Simulation summary

| crystal | space group | system | functional | result |
|---|---|---|---|---|
| (11-20) niobium monophosphide surface | P-6m2 | thickness t = 4.9 Å | PBEsol+SOC | vacuum work function 4.44 eV |
| GeSb2Se4 | R3m | - | optB86b-vdW | cell volume per atom 25.9 Å^3/atom |